1. SnO2 (P42/mnm) with S on 1.04% of the O sites (5.7×10²⁰ cm⁻³), periodic array of neutral dopants, at the undoped r2SCAN lattice, site symmetry m, no spin-orbit coupling: LAK on r²SCAN geometries (remark: not checked against measurements; another form is close in energy, and other methods may prefer it) calculated in-gap impurity band centroid above the valence band edge 0.35 eV, calculated in-gap impurity band minimum (energy above the VBM) 0.34 eV, calculated in-gap impurity band top (VBM = 0) 0.37 eV, filling factor of the impurity band within the energy gap 100 %, S character of the in-gap impurity band 46 %, weight of the in-gap impurity band on the neighbors of S 3 %